| formula | space group | functional | c33 [GPa] | c44 [GPa] | ν_VRH | longitudinal sound velocity vl (polycrystalline) [km/s] | transverse sound velocity vt of the polycrystalline aggregate [km/s] | Debye temperature from elastic wave velocities [K] |
|---|---|---|---|---|---|---|---|---|
| BGaIn2N4 | I-42m | DFT-PBEsol | 293.9 | 117.6 | 0.284 | 6.852 | 3.764 | 553.8 |
| MoP2Ti | P6_3/mmc | DFT-PBEsol | 384.5 | 194.8 | 0.242 | 7.615 | 4.445 | 603.8 |